First-principles data

With r2SCAN on HSE06 geometries, we obtain for an interstitial Fe atom in beta-Si₃N₄ (P6₃/m, no. 176) (charge 0, spin 1, about S6 symmetry, nucleus: Fe with 6 N at 2.47 to 2.48 Å and 6 Si at 2.77 Å, part of the defect and with the most spin) (remark: transition-metal guests' couplings missed their lab check; the orbital term is left out, and may be large) an A_iso(⁵⁷Fe) of -63.9 MHz and an anisotropic ⁵⁷Fe hyperfine coupling constant b (A∥ = a + 2b) of -1.60 MHz.

With HSE06 ΔSCF on r2SCAN+rVV10 geometries, we obtain for a C atom (bonded to 2 H and 2 C; one of 2 alike) of intact adsorbed trimethyl(pyrrolidino)silane on a-HfO₂ with OH coverage of 6.7 nm⁻² (surface concentration Γ = 0.84 nm⁻²) (remark: its lab check passed, but had no case like this; one small patch, and a learned potential made the glass) a C 1s binding energy (referenced to the vacuum level of the adsorbate-free surface, calibrated to one measured line) of 289.57 eV.

Calculations on methoxo(methyl)bis(methylcyclopentadienyl)hafnium adsorbed on a full inhibitor layer of trimethoxy(propyl)silane (bound by Si(nPr)(OMe)3 + H* → SiC5H13O2* + CH4O; 2.8 per nm²), less one molecule per cell, on amorphous SiO2 with 4.1 OH per nm² (1.45 nm² cell, gas at 10 Pa) with transition-state theory on optB88-vdW//r2SCAN+rVV10 (remark: not checked against measurements; one patch of a glass that a learned potential made; the slab has a lower form; with estimated vibrations) yield a log10 θ_eq of the intact molecule at 250 °C, neglecting reactions of -4.2.

Calculations on cyclo[C(CH₂CH₃)(O)CHCHCHCH]* → EtCp* + O* on Ir(211) with RPBE//rev-vdW-DF2 yield an activation barrier relative to the adsorbed reactant of 1.48 eV.

Calculations on Ge(OH)₃-F (solvent: water) (reactant state, dash marks the bond to be attacked) with ωB97M-V/SMD//B3LYP-D4 yield a Ge(central)–F(leaving) Wiberg index of 0.61, a partial charge on the central Ge from IAO population analysis of 1.87 e, a partial charge on the leaving fluorine from intrinsic atomic orbital analysis of -0.58 e, a highest occupied orbital eigenvalue ε_H of -11.936 eV and a lowest virtual orbital energy ε_L (possibly a diffuse state) of 0.411 eV.

Calculations on a Ga atom (bonded to 5 O; 3.95 Å from the defect) at interstitial H (charge +1; as a hydroxyl; nearest metals Ga at 2.4 Å, In at 2.6 Å, Zn at 2.6 Å, Ga at 2.8 Å and In at 3.1 Å) in amorphous multicomponent oxide with In, Ga and Zn cations in a mole ratio of 3:2:1 with HSE06 on r2SCAN geometries (remark: such values missed their lab check; a learned potential made the glass) yield a NQCC C_Q for Ga-71 of -12.8 MHz.

With r2SCAN+rVV10//rev-vdW-DF2, we obtain for adsorbed CH₃C(C)OH on Ru(0001) (remark: the same calculation in rev-vdW-DF2 missed its lab check) a formation energy taking CH₄(g), H₂O(g) and H₂(g) as reference states of 2.42 eV.

With r2SCAN+rVV10, we obtain for the etch step *PtF4 + *F → PtF5(g) (the Pt is an adatom, and takes F from the terrace) on Pt(111) with 3.7 F per nm² on its terrace (1.07 nm² cell) (remark: not checked against measurements; its electronic state is in doubt; other bonds change too; the open-shell product is less sure) a reaction energy including product desorption of 4.41 eV, a product desorption energy of 4.39 eV and a desorption energy of the gaseous product from its lowest adsorbed form found of 3.77 eV.

With LAK, we obtain for Chevrel-phase YMo₆Se₈ (crystal structure from r2SCAN) a resistivity–mean free path product for transport along a, constant-λ approximation of 113 ×10⁻¹⁶ Ω m², a ρ₀λ product along c (constant mean free path approximation) of 25.6 ×10⁻¹⁶ Ω m² and a ρλ product (constant mean free path, from the direction-averaged conductivity) of 52.9 ×10⁻¹⁶ Ω m².

With DFT-r2SCAN, we obtain for an extra Na atom in amorphous SiO2 of low density (charge +1, mean over cells) (remark: the glass is a bond-switching model) a Bader atomic charge of Na at the migration starting point of 0.93 e, a total magnetization at the starting point of the migration path of 0 Bohr magnetons, a d_NN(Na) in the initial state of migration of 2.38 angstrom and a strain energy of the glass in the initial state of migration of 0.37 eV.

Calculations on an isolated Ru adatom on one Pd layer pseudomorphic with Mo(110) with transition-state theory on RPBE with r2SCAN+rVV10's prefactor (remark: not checked against measurements; the added element's arrangement is assumed; the prefactor is assumed, and may be tenfold off) yield an exchange frequency per pathway with a surface atom at 25 °C of 1.9e-05 s⁻¹, an exchange frequency per pathway with a surface atom at 100 °C of 0.054 s⁻¹, an exchange frequency per pathway with a surface atom at 250 °C of 470 s⁻¹ and an exchange frequency per pathway with a surface atom at 400 °C of 71000 s⁻¹.

With rev-vdW-DF2, we obtain for AlMeCl2 adsorbed on bare CoSi2(111), ending in a Si-Co-Si trilayer (coverage 0.91 × 10¹⁴ cm⁻², molecular state) (remark: not checked against measurements; counts from the monomer, though the vapour can be largely dimers; at best metastable, as a reacted form is lower in r2SCAN+rVV10) an E_ads (negative for stable adsorption) of -1.45 eV.

With RPBE on rescaled r2SCAN geometries, we obtain for a freestanding [100]-oriented nanowire, 1.32 nm in diameter, of cubic Ta (Im3̄m, no. 229) (25 atoms per unit cell, T = 300 K, transport along the wire axis) (remark: not checked against measurements; functionals differ widely on its moments) a Sharvin conductance at a Fermi-level offset of -0.2 eV of 22.8 G₀, a Sharvin conductance at a Fermi-level offset of -0.1 eV of 25.3 G₀, a Sharvin conductance at a Fermi-level offset of +0.1 eV of 22.7 G₀ and a Sharvin conductance at a Fermi-level offset of +0.2 eV of 20.5 G₀.

Calculations on gaseous GeH3(NHMe) (name: (methylamino)germane) with PBE0-D3(BJ)//ωB97X-D3(BJ) (remark: not checked against measurements) yield a vertical ionization potential of 8.77 eV and a first adiabatic ionization energy of 8.11 eV.

Calculations on Ge-doped layered hexagonal Al₀.₆₇Sc₀.₃₃N with charge-compensating cation vacancies (Ge on 12.5%, vacancies on 4.17% of cation sites), layers held flat (unstressed, disorder represented by a single Al₂₄Sc₁₆Ge₆N₄₈ quasirandom cell) with HSE06 on r2SCAN+rVV10 geometries (remark: this method missed its lab check) yield a computed E_g (counting any defect levels) of 3.06 eV.

Calculations on SiBr₂Cl₂ adsorbed on the Si-terminated HfSi(210) surface (b < c < a) with RPBE//rev-vdW-DF2 (remark: the same calculation in rev-vdW-DF2 missed its lab check) yield an adsorption energy (negative values indicate binding) of 0.13 eV and an energy of formation from HCl(g), SiH₄(g), HBr(g) and H₂(g) of -2.55 eV.